Calculated properties

| compound | space group | functional | remark | result |
|---|---|---|---|---|
| N<sub>3</sub>Nb<sub>2</sub>Zr | R32 | WC | - | density of states within about 0.4 eV of the Fermi energy 0.340 states/eV per atom |
| palmierite-type Ba3Nb2O8 | R-3m | PBEsol | - | lowest zone-centre optic mode frequency (negative when imaginary) -60.17 cm-1 |
| Cs2CaMgF6 | Fm-3m | LDA | - | average high-frequency dielectric constant 2.455; orientationally averaged refractive index in the long-wavelength limit 1.567; linear birefringence (e-ray index minus o-ray index) 0.000 |
| Ba2Ca2As2O | I4/mmm | WC | - | electron effective mass 0.16 m₀ |
| SeTl<sub>2</sub> | P-3m1 | PET-OMat-S (machine-learned potential) | without LO-TO splitting | highest-frequency Γ mode without LO–TO splitting 106 cm-1 |
| Ti3Co2PtGe3 | R32 | PET-OMat-S (machine-learned potential) | - | bulk modulus B 160 GPa |
| Al<sub>3</sub>BaIn | F222 | HSE06 | - | calculated band-gap energy 0.00 eV |
| Ni<sub>2</sub>O<sub>7</sub>PV | Cm | r2SCAN+rVV10 | - | volume 10.9 Å³/atom |